Computed values

## niobium disilicide [No. 180], O bound to the Nb vacancy
RPBE on rescaled r2SCAN geometries results
remark: not checked against measurements
log10 of the vacancy concentration per host atom required to trap 50% of the O at 100 °C: -22.3
log10 of the vacancy concentration per host atom required to trap 50% of the O at 400 °C: -12.7
log10 of the vacancy concentration per host atom required to trap 50% of the O at 800 °C: -8.3